Simulation summary

* IrZnB [P2_1/m, #11]: r2SCAN plasma frequency 3.87 eV, vF,rms 4.65 ×10⁵ m/s, product of electrical resistivity ρ and carrier mean free path λ 16.8 ×10⁻¹⁶ Ω m², lowest plasma frequency ωp 2.77 eV, plasma frequency along the direction where it is highest 4.49 eV, ρλ product along the best axis 13.4 ×10⁻¹⁶ Ω m²
* Na2CdSn [P6_3/mmc, #194]: r2SCAN Cd 4d electron count per atom (filled states) 10, occupied Cd 4d band centre relative to EF -9.36 eV, Sn 5s electron count per atom (filled states) 1.7, occupied Sn 5s band centre relative to EF -7.27 eV, Sn 5p electron count per atom (filled states) 4.1, occupied Sn 5p band centre relative to EF -1.94 eV
* BaYb2I6 [P-31m]: r2SCAN+rVV10 VBM-referenced center of mass of the occupied I 5p partial DOS -4.35 eV
* HfTaV2Ge2 [P4mm, #99]: r2SCAN Hf 5d electron count per atom (filled states) 3.2, occupied Hf 5d band centre relative to EF -2.63 eV, Ta 5d electron count per atom (filled states) 4.1, occupied Ta 5d band centre relative to EF -2.49 eV, V 3d electron count per atom (filled states) 4.0, occupied V 3d band centre relative to EF -1.84 eV
* Fe2PaVO8 [I-4m2, #119]: HSE06 largest magnitude of the magnetisation integrated over one Fe-centred atomic sphere 3.80 Bohr magnetons, largest magnitude of the magnetisation integrated over one O-centred atomic sphere 0.13 Bohr magnetons
* C6H8AgIN2 [P-1, #2]: r2SCAN+rVV10 elastic shear modulus 4.2 GPa, Young's modulus E 11.3 GPa, Poisson ratio (ν) 0.35, ρ 2.76 g/cm3, bulk modulus B 12.0 GPa, universal anisotropy index A^U 5.2
* Mg2Co [Fddd, #70]: r2SCAN Co 3d PDOS at EF (states/eV/Co atom) 0.32
* BaZnPb [P6_3/mmc, #194]: r2SCAN mean net atomic charge of Ba from Bader analysis 1.29 e, mean net atomic charge of Zn from Bader analysis -0.17 e, mean net atomic charge of Pb from Bader analysis -1.11 e